Computed values

According to PW6B95-D3(BJ)//ωB97X-D3(BJ), the gas-phase silylation Pt(MeCp)(CH3)3 + Si2H6 → Pt(MeCp)(SiH3)(CH3)2 + SiH3CH3 (remark: not checked against measurements; part of the path wasn't followed, so the barrier may be higher; a far lower saddle may exist) has an activation enthalpy at 298 K (from separated reactants, singlet path) of 144.4 kJ/mol. According to r2SCAN + T-matrix and Boltzmann transport, O on N's site in beta-Si3N4 (P63/m) (2c (on the threefold axis) N site, charge -1, no free-carrier scattering, 1e20 defects/cm³) (remark: this method missed its lab check on dopants that give free carriers; the defect's scattering is probably a little low; this method makes the pure crystal's conductivity far too high) has a mean phonon-defect scattering rate (2 THz) of 0.44 ns⁻¹, a mean phonon-defect scattering rate (3 THz) of 6.4 ns⁻¹, a mean phonon-defect scattering rate (4 THz) of 8.2 ns⁻¹, a mean phonon-defect scattering rate (6 THz) of 130 ns⁻¹, a mean phonon-defect scattering rate (8 THz) of 130 ns⁻¹ and a mean phonon-defect scattering rate (12 THz) of 140 ns⁻¹. At the HSE06-D3(BJ)//r2SCAN+rVV10 level, the reaction Hf* + ZrCl4(g) → [1 Zr in Hf's place]* + HfCl4(g) at a top Hf atom (originally bonded to 6 O) on m-HfO2(-111), clean surface (1.31 nm² cell) (remark: not checked against measurements) shows a reaction energy of the conversion of -0.05 eV. According to r2SCAN, an Ir_W center in W (Im-3m) has a relaxation volume (216-site supercell) of -1.3 Å³, a distance from the defect atom to the nearest W atom of 2.77 Å and a Bader charge of the Ir defect atom of -1.32 e. According to ωB97M-V//PBE0-D3(BJ), the gas-phase reaction Te(OEt)2 + H2O → Te(OH)(OEt) + EtOH (remark: not checked against measurements) has a reaction enthalpy at 298 K of 11.2 kJ/mol, a Gibbs energy of reaction at 298 K and 1 bar of 2 kJ/mol, a Gibbs energy of reaction at 500 K and 1 bar of -6 kJ/mol and a Gibbs energy of reaction at 700 K and 1 bar of -14 kJ/mol. According to r2SCAN+rVV10 with HSE06 band edges, Zr on Zn's site in ZnTe (F-43m) has a highest stable charge of 2 e and a lowest stable charge of -1 e. According to rev-vdW-DF2//r2SCAN+rVV10, the etch step (*Si)SiCl3 + Cl(g) → *Si• + SiCl4(g) (Cl• breaking the last Si-Si back bond; once the site has reacted with 2 HCl) on Si(100)-(2×1):H with one H on each dimer atom (1.18 nm² cell) (remark: not checked against measurements; its electronic state is in doubt) has a desorption energy of the gaseous product of 0.36 eV. At the HISS level, Al on Zn's site next to a vacancy of O in InGaZnO4 (P2/m) (with its cations ordered, on the O site with 3 In + 1 Zn neighbours at a mean 2.12 Å, net spin 0 μB at charge +3 and 1 μB at charge +2) (remark: one charge is never the lowest (negative U); the pair isn't bound at some charges; such values missed their lab check) shows a relaxation energy (charge +3, from the geometry of charge +2) of 1.14 eV, a Huang Rhys factor (charge +3, from the geometry of charge +2) of 43, an effective phonon energy (charge +3, along the +3/+2 configuration coordinate) of 22 meV, an effective phonon energy (charge +2, along the +3/+2 configuration coordinate) of 22 meV and an emission width at 0 K (hole capture at charge +2) of 0.46 eV.